DFT results

r2SCAN gives B$_{14}$BeLi (space group Imma) a lithium electric field gradient (V$_{zz}$) of 0.08 ×10²¹ V/m², an electric field gradient asymmetry η at the lithium nucleus of 0.32, a size of the Li NMR quadrupolar coupling C$_{Q}$ of 0.079 MHz, a highest zero-field quadrupole resonance frequency of the Li nuclei of 0.040 MHz, a beryllium electric field gradient (V$_{zz}$) of -0.64 ×10²¹ V/m² and an electric field gradient asymmetry η at the beryllium nucleus of 0.93.
r2SCAN gives Al$_{3}$MnSc$_{2}$ (space group R$\bar{3}$m) a scandium electric field gradient (V$_{zz}$) of 1.53 ×10²¹ V/m², an electric field gradient asymmetry η at the scandium nucleus of 0.31, a size of the Sc NMR quadrupolar coupling C$_{Q}$ of 8.15 MHz, a highest zero-field quadrupole resonance frequency of the Sc nuclei of 1.73 MHz, a manganese electric field gradient (V$_{zz}$) of -0.84 ×10²¹ V/m² and an electric field gradient asymmetry η at the manganese nucleus of 0.35.
r2SCAN predicts that Sc6Au5Zn (space group Cmmm) has a zinc electric field gradient (V$_{zz}$) of 1.63 ×10²¹ V/m², an electric field gradient asymmetry η at the zinc nucleus of 0.96, a size of the Zn NMR quadrupolar coupling C$_{Q}$ of 4.82 MHz and a highest zero-field quadrupole resonance frequency of the Zn nuclei of 1.28 MHz.
r2SCAN predicts that CsF$_{7}$Rb$_{2}$Si (space group P4/mbm) has a cesium electric field gradient (V$_{zz}$) of -5.12 ×10²¹ V/m², an electric field gradient asymmetry η at the cesium nucleus of 0.00, a size of the Cs NMR quadrupolar coupling C$_{Q}$ of 0.425 MHz, a highest zero-field quadrupole resonance frequency of the Cs nuclei of 0.091 MHz, a rubidium electric field gradient (V$_{zz}$) of -1.03 ×10²¹ V/m² and an electric field gradient asymmetry η at the rubidium nucleus of 0.60.
r2SCAN predicts that alpha-PbO2-type GeO2 (space group Pbcn) has a germanium electric field gradient (V$_{zz}$) of 1.94 ×10²¹ V/m², an electric field gradient asymmetry η at the germanium nucleus of 1, a size of the Ge NMR quadrupolar coupling C$_{Q}$ of 9.21 MHz, a highest zero-field quadrupole resonance frequency of the Ge nuclei of 1.40 MHz, an oxygen electric field gradient (V$_{zz}$) of -13.1 ×10²¹ V/m² and an electric field gradient asymmetry η at the oxygen nucleus of 0.40.
r2SCAN predicts that tetragonal ZrFeCoGe2 (space group I-4m2, No. 119) has a cobalt electric field gradient (V$_{zz}$) of 6.60 ×10²¹ V/m², an electric field gradient asymmetry η at the cobalt nucleus of 0.00, a size of the Co NMR quadrupolar coupling C$_{Q}$ of 67.0 MHz, a highest zero-field quadrupole resonance frequency of the Co nuclei of 14.4 MHz, a germanium electric field gradient (V$_{zz}$) of 5.29 ×10²¹ V/m² and an electric field gradient asymmetry η at the germanium nucleus of 0.17.
r²SCAN+rVV10 gives monoclinic CsLa3CBr6 (space group C2/m, No. 12) a cesium electric field gradient (V$_{zz}$) of -1.04 ×10²¹ V/m², an electric field gradient asymmetry η at the cesium nucleus of 0.69, a size of the Cs NMR quadrupolar coupling C$_{Q}$ of 0.086 MHz, a highest zero-field quadrupole resonance frequency of the Cs nuclei of 0.018 MHz, a carbon electric field gradient (V$_{zz}$) of -1.93 ×10²¹ V/m² and an electric field gradient asymmetry η at the carbon nucleus of 0.12.
r2SCAN predicts that Ba$_{2}$Hg$_{3}$Sn (space group Cm) has a tin electric field gradient (V$_{zz}$) of -5.62 ×10²¹ V/m² and an electric field gradient asymmetry η at the tin nucleus of 0.51.